Calculated properties

Crystal	Symmetry	Case	Method	ΔEf [eV/atom]	expt.
LiCd2	Immm	-	DFT (r2SCAN)	-0.21	-
Be5Si2N6	Pmm2, #25	-	hybrid DFT (HSE06)	-1.21	-
NiSi2	Fm-3m	-	DFT (r2SCAN)	-0.35	formation enthalpy -20.7 kcal/mol (CaF2 type)
GePoO4	I41/a	-	DFT (r2SCAN)	-1.45	-
La2InGaO6	P21/c, #14	-	hybrid DFT (HSE06)	-2.68	-
Sr9O7	R-3m, #166	-	DFT (PBEsol)	-2.40	-
AlSiAs	P3m1, #156	-	DFT (r2SCAN)	-0.35	-
NaFePtO4	P21/c, #14	-	r2SCAN+U	-1.39	-
Ba2PI	R3m	-	r2SCAN+rVV10	-1.69	-
CuBSe2	P-4m2	-	DFT (r2SCAN)	-0.09	-
Mg12Se2S21	P3, #143	-	hybrid DFT (HSE06)	-1.04	-
Si8BC6N	Pm, #6	without spin polarization	DFT (r2SCAN)	-0.30	-